First-principles data

Within r2SCAN+rVV10, Bi<sub>2</sub>NiY<sub>5</sub> (Pnma, no. 62) is found to have an Y 4d contribution to N(E<sub>F</sub>) in states per eV per Y atom of 0.69, a Ni 3d contribution to N(E<sub>F</sub>) in states per eV per Ni atom of 0.25, a Bi 6s contribution to N(E<sub>F</sub>) in states per eV per Bi atom of 0.010 and a Bi 6p contribution to N(E<sub>F</sub>) in states per eV per Bi atom of 0.086.
RbBa2(N3)5 (P2/c) was studied in HSE06, where its calculated band gap equals 5.10 eV.
TbHP<sub>4</sub>O<sub>12</sub> (P2<sub>1</sub>/c, no. 14) was studied in r²SCAN, where its B/G equals 1.25, its speed of sound (longitudinal) equals 4.76 km/s, its shear wave velocity equals 2.96 km/s, its average elastic wave velocity v<sub>m</sub> equals 3.27 km/s, its θ<sub>Debye</sub> equals 415 K and its κ<sub>min</sub> equals 1.1 W m⁻¹ K⁻¹.
SnAu<sub>2</sub>La<sub>2</sub>Ge (P3m1, no. 156) was studied in r²SCAN, where its La 5d electron count per atom (filled states) equals 2.0, its occupied La 5d band centre relative to E<sub>F</sub> equals -2.95 eV, its La 4f electron count per atom (filled states) equals 0.2, its occupied La 4f band centre relative to E<sub>F</sub> equals -2.15 eV, its Au 5d electron count per atom (filled states) equals 9.6 and its occupied Au 5d band centre relative to E<sub>F</sub> equals -5.33 eV.
Within r²SCAN, Pt<sub>6</sub>PdMo (P4/mmm, no. 123) is found to have a spectral reflectance R(λ) at 450 nm of 70 %, a spectral reflectance R(λ) at 550 nm of 72 %, a spectral reflectance R(λ) at 633 nm of 74 % and a spectral reflectance R(λ) at 650 nm of 74 %.
La7BCl12 (R-3) was studied in r2SCAN+rVV10, where its worst-axis resistivity scaling figure of merit ρ<sub>0</sub> × λ equals 301 ×10⁻¹⁶ Ω m² and its current spin polarization equals 92 %.
GaNiMgSc (F-43m, no. 216) was studied in r²SCAN (remark: metallic, and in good metals electrons carry most of the heat), where its B/G equals 2.12, its speed of sound (longitudinal) equals 5.42 km/s, its shear wave velocity equals 2.92 km/s, its average elastic wave velocity v<sub>m</sub> equals 3.26 km/s, its θ<sub>Debye</sub> equals 383 K and its κ<sub>min</sub> equals 0.98 W m⁻¹ K⁻¹.
FeCuRbBr<sub>5</sub> (P1, no. 1) was studied in r2SCAN+U+rVV10, where its shortest Fe–Br distance equals 2.40 Å, its shortest Cu–Br distance equals 2.41 Å and its shortest Rb–Br distance equals 3.39 Å.
Within r²SCAN, MgZn2TeO6 (C2/c) is found to have a m<sub>h</sub>* along b of 3.0 mₑ, a m<sub>h</sub>* at 19° from [101] of 3.7 mₑ and a m<sub>h</sub>* at 17° from [10−1] of 9.8 mₑ.
RhCo<sub>2</sub>V (P4/mmm, no. 123) was studied in r²SCAN, where its ΔE<sub>f</sub> equals -0.18 eV/atom.
TcBa<sub>2</sub>LiH<sub>6</sub> (P-3m1, no. 164) was studied in r²SCAN, where its electron DOS mass m<sub>de</sub> equals 2.6 mₑ, its N<sub>c</sub> at room temperature equals 1.1e+20 cm^-3, its energy offset of the second conduction band from the first equals 0.24 eV, its effective hole mass equals 8.1 mₑ, its hole density-of-states effective mass equals 23 mₑ and its N<sub>V</sub> (300 K) equals 2.7e+21 cm^-3.
TaTi<sub>2</sub>P<sub>2</sub> (P4/mbm, no. 127) was studied in r²SCAN, where its plasma frequency ω<sub>p</sub> equals 3.91 eV, its root-mean-square Fermi velocity equals 3.93 ×10⁵ m/s, its ρ·λ equals 13.9 ×10⁻¹⁶ Ω m², its smallest intraband plasma frequency equals 3.25 eV, its ħω_p (max) equals 4.21 eV and its resistivity–mean free path product along the best axis equals 12.9 ×10⁻¹⁶ Ω m².
alpha-cadmium sulfate (Pmn2<sub>1</sub>, no. 31) was studied in r2SCAN shifted to the HSE06 gap, where its long-wavelength index of refraction equals 1.71, its optical permittivity ε<sub>opt</sub> equals 2.92, its refractive index n (λ = 589 nm) equals 1.72, its static electronic birefringence equals 0.006, its optical birefringence at 589 nm equals 0.006 and its Abbe value equals 67.
Within r²SCAN, Ir<sub>2</sub>CrMo (P4/mmm, no. 123) is found to have an optical absorption per unit volume of a small spherical particle in water between 400 and 700 nm of 8.0 μm²/μm³ and an optical absorption per unit volume of a small spherical particle in water between 700 and 1350 nm of 3.4 μm²/μm³.
Within r²SCAN, RuFe<sub>2</sub>Hf<sub>3</sub> (P4/mmm, no. 123) is found to have an average Bader charge of Hf of 1.37 e, an average Bader charge of Fe of -1.25 e and an average Bader charge of Ru of -1.61 e.
Within r²SCAN, TiHf<sub>3</sub>As<sub>4</sub> (P3m1, no. 156) is found to have a plasma frequency ω<sub>p</sub> of 2.73 eV, a root-mean-square Fermi velocity of 3.94 ×10⁵ m/s, a ρ·λ of 28.2 ×10⁻¹⁶ Ω m², a smallest intraband plasma frequency of 1.99 eV, a ħω_p (max) of 3.04 eV and a resistivity–mean free path product along the best axis of 23.4 ×10⁻¹⁶ Ω m².
Tl2SrPuCl8 (P-1) was studied in r2SCAN+U, where its principal EFG component V<sub>zz</sub> at the Tl site equals 14.5 ×10²¹ V/m², its EFG asymmetry (Tl) equals 0.12, its principal EFG component V<sub>zz</sub> at the Sr site equals 6.64 ×10²¹ V/m², its EFG asymmetry (Sr) equals 0.96, its magnitude of C<sub>Q</sub>(Sr) equals 49.0 MHz and its highest NQR transition frequency for Sr equals 7.52 MHz.
Within r2SCAN+rVV10, Ca<sub>3</sub>SbAs (Pmmn, no. 59) is found to have an average Bader charge of Ca of 1.39 e, an average Bader charge of Sb of -2.08 e and an average Bader charge of As of -2.10 e.
Within r2SCAN+U, NiZn<sub>2</sub>Tl<sub>3</sub>F<sub>9</sub> (P-3m1, no. 164) is found to have a max. atomic-sphere spin moment m<sub>s</sub> of 1.76 μB.
C<sub>16</sub>H<sub>8</sub>Br<sub>2</sub>N<sub>2</sub> (Cc, no. 9) was studied in r2SCAN+rVV10 shifted to the HSE06 gap, where its absorption threshold for vertical transitions at α = 1 μm⁻¹ equals 2.92 eV, its calculated blueshift of the absorption onset from the bandgap equals 0.01 eV, its absorption threshold for vertical transitions at α = 10 μm⁻¹ equals 2.92 eV, its α at 589 nm (direct transitions only) equals 0.00 per μm and its η<sub>max</sub> of an ideal 0.5 μm thick solar cell (direct transitions only) equals 4.9 %.
Within r2SCAN+U, Na2AcPuO6 (P21/c) is found to have a Pu 5f electron count per atom (filled states) of 4.7, an occupied Pu 5f band centre relative to the VBM of -1.68 eV, an O 2p electron count per atom (filled states) of 4.6 and an occupied O 2p band centre relative to the VBM of -1.71 eV.
Within r²SCAN, Ca<sub>3</sub>BO<sub>3</sub>P (P6<sub>3</sub>/mmc, no. 194) is found to have an electron effective mass m* of 0.97 mₑ.
Within r²SCAN, ZnCoFeTa (F-43m, no. 216) (remark: metallic, and in good metals electrons carry most of the heat) is found to have a B/G of 1.78, a speed of sound (longitudinal) of 5.06 km/s, a shear wave velocity of 2.87 km/s, an average elastic wave velocity v<sub>m</sub> of 3.19 km/s, a θ<sub>Debye</sub> of 403 K and a κ<sub>min</sub> of 1.1 W m⁻¹ K⁻¹.
Within r2SCAN+rVV10, Ba3Sr3As4P2 (P-62m) is found to have an energy above the hull (EAH) of 19 meV/atom, a cohesive energy (E<sub>coh</sub>) of 3.93 eV/atom and a density of 4.44 g/cc.